Within DFT-r2SCAN, a Zn atom (bonded to 4 O; 2.86 Å from the defect) at an O vacancy (charge 0; the missing O was bonded to 2 Ga and 1 Zn; nearest metals Ga at 1.7 Å, Ga at 1.8 Å, Zn at 1.9 Å, Zn at 2.9 Å and Zn at 3.6 Å) in a-InGaZnO4 at a low density of 5.24 g/cm³ (remark: not checked against measurements; a learned potential made the glass; with the core hole its sign may differ) is found to have a Zn 1s binding energy shift without final-state effects, relative to the Zn average in the defect-free film of 0.16 eV and an initial-state contribution to the Zn 1s binding energy shift, referenced to the same atom with no defect present of -0.01 eV.